formula	symmetry	system	method	d<sub>NN</sub>(Ba–C) at q = -1 [Å]	displacement of Ba from the lattice site in charge state -1 [Å]	d<sub>NN</sub>(Ba–C) at q = -2 [Å]	displacement of Ba from the lattice site in charge state -2 [Å]
C	Fd-3m	Ba on C's site	DD-RSH-CAM	2.00	0.19	2.08	0.04